V_O in a-In-Mg-Zn-O (In:Mg:Zn = 3:1:2), mean over sites; DD-PBE0 (remark: a learned potential made the glass; not checked against measurements; only 5 of 12 sites gave a value; in r2SCAN it would probably ionise first at most sites; a larger cell would probably lower r2SCAN's barrier at most sites); lowest single-step vacancy migration energy, charge state 0 1.40 eV